DFT results

indium gallium nitride (InGa4N5) (space group I-4, tetragonal) by PBE (remark: doubtful: it includes the strain energy of another functional's geometry) => ΔE_f -0.25 eV per atom
SiPdGe (space group P4/nmm, tetragonal) by PBE (remark: without LO-TO splitting) => highest Γ-point phonon frequency 389 1/cm
WSeO6 (space group P6/mmm, hexagonal) by PET-OMAD-S (machine-learned potential) => mean atomic volume 13.7 Å3/atom
ruthenium cobalt nickel silicide (RuCo2NiSi8) (space group Cm, monoclinic) by r2SCAN => density of states N(E) averaged over approximately E_F ± 0.4 eV 0.339 states/eV per atom
lithium osmium tin oxide (LiOsSn2O6) (space group Fm-3m, cubic) by PBEsol => ΔE_f -1.21 eV per atom
intermetallic Zr2FeNi3 (space group R-3m, rhombohedral) by PBEsol => magnetic moment 0.17 μB per atom
Ti4SiC (space group Imma, orthorhombic) by PET-OMAD-S (machine-learned potential) (remark: without LO-TO splitting) => highest Γ-point phonon frequency 606 1/cm
calcium monosilicide (space group F-43m, cubic) by PBE => density of states N(E) averaged over approximately E_F ± 0.2 eV 3.313 states/eV per atom, mean Fermi speed 1.231 10⁵ m/s, relative energy vs. the Cmcm polymorph 1334 meV/atom
CdMn3Te4 (space group R3m), +1.6% biaxial strain in the (0001) plane by PBE => lattice parameter a 4.635 Å, c lattice constant 43.72 Å, crystal density 4.825 g/cm3, mean distance to the closest neighbouring atom 2.773 Å, shortest Cd–neighbor distance in the first coordination shell 2.862 Å, distance from cadmium to the furthest atom in its first coordination sphere 2.870 Å
TiZrS4 (space group P-3m1), +2.4% biaxial strain in the (0001) plane, other dimensions held by r2SCAN => calculated band-gap energy 0.55 eV
intermetallic LiNiGa2 (space group Fm-3m, cubic) by PBE => crystal density 6.517 g/cm3, mean distance to the closest neighbouring atom 2.570 Å, lattice parameter a 5.935 Å, mean Ni-site bond distance (CN = 8) 2.570 Å
intermetallic Li2InCd (space group Fm-3m, cubic) by PBEsol => mean atomic volume 17.8 Å3/atom
L12 Fe3Ni (space group Pm-3m, cubic) by MACE-MPA-0 (machine-learned potential) (remark: doubtful: the cell is unstable against strain in DFT) => arithmetic mean of the Voigt and Reuss shear moduli 46.29 GPa, VRH Young's modulus 124.3 GPa, elastic constant C11 152.0 GPa, elastic constant C12 121.2 GPa, elastic constant C44 92.61 GPa, Poisson's ratio (Voigt–Reuss–Hill average) 0.343
diphosphorus triselenide, sheet, in-plane uniaxial ε = +2%, ⊥ shortest lattice translation by HSEsol => calculated direct gap E_g,dir 2.838 eV
intermetallic MnRu2NiAl4 (space group Cmmm, orthorhombic) by PBEsol => crystal density 6.888 g/cm3, mean distance to the closest neighbouring atom 2.528 Å, lattice parameter a 5.851 Å, length of lattice vector b 11.72 Å, c lattice constant 5.955 Å, mean Ru-site bond distance (CN = 8) 2.546 Å
magnesium copper arsenide (Mg3Cu3As4) (space group P-43m, cubic) by PBEsol+D3 => calculated band-gap energy 0.00 eV
Sr2NbZrO6 (space group P4/mmm) by PBE+U => lowest optical phonon frequency at Γ (imaginary shown as negative) 27.21 1/cm
hexagonal sodium bismuthide (space group P63/mmc, hexagonal) by LAK => mean atomic volume 31.6 Å3/atom
intermetallic Fe3Ni2 (space group C2/m, monoclinic) by PET-OMat-S (machine-learned potential) => mean atomic volume 11.4 Å3/atom
Hf3Nb5C2N6 (space group Amm2), +1% biaxial strain in the (001) plane by LAK => density of states N(E) averaged over approximately E_F ± 0.4 eV 0.312 states/eV per atom
tantalum niobium nitride (TaNbN2) (space group P3m1, trigonal) by PBEsol => density of states N(E) averaged over approximately E_F ± 0.2 eV 0.249 states/eV per atom, mean Fermi speed 3.353 10⁵ m/s
SiSe2 (space group I-42d) by PBE => crystal density 3.744 g/cm3, mean distance to the closest neighbouring atom 2.312 Å, lattice parameter a 5.986 Å, c lattice constant 9.210 Å, mean Si-site bond distance (CN = 4) 2.312 Å; vs measured: SiSe2 (Ibam): density = 3.65 g/cm³
SiSn (space group Imm2, orthorhombic), -2% uniaxial strain parallel to [100] by GFN1-xTB (tight binding) => mean atomic volume 27.0 Å3/atom
CaMgCuS3 (space group P-62c) by PET-MAD-S 1.6 (machine-learned potential) => ΔE_f -1.22 eV per atom
zincblende aluminum arsenide (space group F-43m, cubic), (001) plane strained biaxially by -2% by LAK => strain energy E_s 7.676 meV/atom, average of the two in-plane principal stresses (tension taken as positive) -2.657 GPa
indium gallium aluminum antimonide (In4GaAlSb6) (space group P3m1, trigonal) by PET-OMAD-S (machine-learned potential) => B_0 44 GPa
strontium lutetium chromium oxide (Sr2LuCr3O8) (space group P4/mmm, tetragonal) by PBE+U => magnetic moment 0.00 μB per atom
Ge3Sn (space group Fm-3m, cubic) by LAK => calculated band-gap energy 0.00 eV
intermetallic BaCa2Bi2 (space group P-3m1, trigonal) by LDA => ΔE_f -0.97 eV per atom
calcium beryllium oxide (CaBe3O8) (space group R-3, rhombohedral) by LDA => calculated direct gap E_g,dir 2.151 eV
KScCuO3 (space group Imm2) by r2SCAN => mean atomic volume 12.3 Å3/atom
CaSnMoO6 (space group P312) by PBEsol => CBM effective mass 0.69 mₑ